First-principles data

formula; space group; system; functional; density of electronic states g(E) within roughly 0.4 eV on either side of the Fermi level [states/eV per atom]
hexagonal Sr₃Ta₂O₃S₄; P6₃; with the lattice vectors of Ba₃Ta₂O₃S₄; hybrid DFT (HSE06); 0.227